amorphous InGaZnO4, H atom (neighbours In at 1.78 Å (which has 4 O), In at 2.17 Å (5 O); nearest O at 2.44 and 2.71 Å) at an O vacancy holding two H (charge 0; as two H on metals; the missing O was bonded to 1 In, 1 Ga and 1 Zn; nearest metals Ga at 1.9 Å, Zn at 2.3 Å, In at 2.5 Å, Ga at 2.8 Å and Ga at 3.1 Å); LAK on r2SCAN geometries (remark: such values missed their lab check, which had only other elements; a learned potential made the glass; includes a lasting rearrangement of the glass); ²H quadrupole coupling constant C_Q 0.060 MHz; EFG tensor asymmetry 0.11
SiO<sub>2</sub> (amorphous, dried, strained and exposed Si, free OH: 1.4/nm²), I atom (in HfI4; bonded to Hf; one of 3 alike) of reacted HfI4 (inserted into a surface Si-O bond), surface coverage 0.69 nm⁻²; PBEsol ΔSCF on r2SCAN+rVV10 geometries (remark: not checked against measurements; one small patch, and a learned potential made the glass; the surface is metastable, as it has a lower form; other products may be lower); chemical shift ΔE<sub>b</sub> of the iodine 3d5/2 binding energy relative to iodine bonded to hafnium in HfI<sub>4</sub> vapour -0.98 eV
monoclinic HfO<sub>2</sub>, point defect Ag<sub>Hf</sub>, total magnetic moment 0 μB for q = -1 and 1 μB for q = -2; HISS (remark: the host also self-traps holes; such values missed their lab check); E<sub>em</sub>^vert (h⁺ capture, initial q = -2) 1.12 eV; vertical valence-band-to-defect transition energy, initial charge -1 3.87 eV
conversion of Ru(acac)3 adsorbed on Ru(0001) to surface-bound Ru(CH<sub>3</sub>C(O)CHC(CH<sub>2</sub>)O)(acac)2 plus one hydrogen adatom, acac: acetylacetonate; harmonic transition-state theory on optB88-vdW//rev-vdW-DF2 (remark: the same calculation in rev-vdW-DF2 missed its lab check on barriers); log10 of the reaction probability per gas-surface collision at 300 °C 0.0
diamond cubic Si, point defect B<sub>i</sub>, total magnetic moment 0 μB for q = +1 and 1 μB for q = 0; HISS (remark: one charge is never the lowest (negative U); from an extrapolated curve; such values missed their lab check); relaxation energy in charge state 0, from the equilibrium geometry of charge state +1 0.84 eV; Huang-Rhys parameter for charge state 0, from the relaxed geometry of charge state +1 36